DFT results

When FrCuCl3 (C2/c) is calculated with r2SCAN+rVV10 shifted to the HSE06 gap, the refractive index at 589 nm in a direction 35° from the a axis is 1.81, the refractive index along the b axis at 589 nm is 1.90 and the principal refractive index at 589 nm (axis inclined 39° to c) is 1.97.

We ran r2SCAN+U+rVV10 shifted to the HSE06 gap on Ni2(TeO3)Cl2 (P21/m) and found that its principal refractive index at 589 nm (axis inclined 9° to c) is 2.01, its refractive index along the b axis at 589 nm is 2.03 and its refractive index nearly perpendicular to (100) at a wavelength of 589 nm is 2.18.

When NiO6Pt3 (Cmmm) is calculated with r2SCAN+U shifted to the HSE06 gap, the refractive index na at 589 nm is 3.24, the refractive index along the b axis at 589 nm is 3.34 and the index of refraction for c-polarized light (589 nm) is 2.76.

We ran r2SCAN+rVV10 shifted to the HSE06 gap on As4Ge2Sr3 (P2_1/c) and found that its refractive index at 589 nm in a direction 27° from the a axis is 3.67, its refractive index along the b axis at 589 nm is 3.99 and its principal refractive index at 589 nm (axis inclined 49° to c) is 4.21.